First-principles data

Within GGA-PBE, NiVSe (Pnma) is found to have a volume of 14 Å³/atom.